Calculated properties

At the MACE-MPA-0 (machine-learned potential) level, the (110) surface of chalcopyrite CdSnP2 (I-42d) (8.3 Å film) shows a surface energy γ of 0.53 J/m².

At the LDA level, rhombohedral CuInPI (11-20) (R3m) (14.5-Å-thick slab) shows a surface energy γ of 0.53 J/m².

According to GGA-PBEsol, CuAu-type NiPt (110) (11.4-Å-thick slab) has a surface energy γ of 2.45 J/m².

According to PET-OMat-S (machine-learned potential), orthorhombic InGa2PSb2 (010) (Imm2) (8.6-Å-thick slab) has a surface energy γ of 0.46 J/m².

According to GGA-PBE, orthorhombic Ag3Sn (100) (9.6-Å-thick slab) (remark: doubtful: it includes the strain energy of another functional's geometry) has a surface energy γ of 0.49 J/m².

According to MACE-MPA-0 (machine-learned potential), the (111) surface of beta-MgPd3 (Pm-3m) (6.8 Å film) has a surface energy γ of 1.22 J/m².

According to LDA (VWN), the (0001) surface of Cu2ZrP2 (P-3m1) (6.1 Å film) (remark: doubtful: it includes the strain energy of another functional's geometry) has a surface energy γ of 0.90 J/m².

According to MACE-MPA-0 (machine-learned potential), tetragonal HZO (110) (I41/a) (3.6-Å-thick slab) has a surface energy γ of 0.83 J/m².

At the GGA-PBEsol level, the (10-10) surface of ZrTaN2 (P-3m1) (7.8 Å film) shows a surface energy γ of 1.86 J/m².

At the GGA-PBEsol level, tetragonal Ta2V (110) (I4/mmm) (9.0-Å-thick slab) shows a surface energy γ of 2.58 J/m².

According to GGA-PBEsol, the (001) surface of Ag (Fm-3m) (10.1 Å film) has a surface energy γ of 1.10 J/m². In experiments on Ag (Fm-3m), the mean surface energy is 1.14 J/m².

According to vdW-DF-cx, the (010) surface of CoPtNi (Imm2) (3.6 Å film) (remark: doubtful: it includes the strain energy of another functional's geometry) has a surface energy γ of 2.83 J/m².